{"compound": "wurtzite-stannite Cu2CdSiSe4", "method": "r2SCAN+rVV10", "calculated density [g cm⁻³]": 5.48, "ΔE vs. competing phases [meV/atom]": -1, "E_coh per atom [eV/atom]": 3.61}